With PBEsol, we obtain for Si: silicon with 1 C, 1 P and 1 H added, and 1 Si removed, in charge state +2, structure 597d4f an energy from the start of 0.02 eV.

With r2SCAN, we obtain for HfO2: polar orthorhombic HfO2 with 1 N, 1 Y and 1 H added, and 1 Hf and 1 O removed, in charge state −1, structure 26fbb9 an energy from the start of -0.91 eV.